Calculated properties

With GGA-PBEsol, we obtain for trigonal Ga₂NP [P3m1, no. 156] (P3m1 order with 12% unlike pairs) (remark: doubtful: it includes the strain energy of another functional's geometry) an energy relative to the P3m1 order with 25% unlike pairs of -10.72 meV/atom. With MACE-MPA-0+D3(BJ) (machine-learned potential), we obtain for trigonal In₄SSeTe₂ [P3m1, no. 156] (P3m1 order with 12% unlike pairs) an energy relative to the P3m1 order with 25% unlike pairs of 1.683 meV/atom. With MACE-MPA-0+D3(BJ) (machine-learned potential), we obtain for trigonal Al₅As₈Ga₃ [P3m1, no. 156] (P3m1 order with 12% unlike pairs) an energy relative to the P3m1 order with 25% unlike pairs of 0.078 meV/atom. With GGA-PBE, we obtain for hexagonal C₂SiSn [P6₃mc, no. 186] (P3m1 order with 50% unlike pairs) (remark: doubtful: it includes the strain energy of another functional's geometry) an energy relative to the P3m1 order with 25% unlike pairs of -10.22 meV/atom.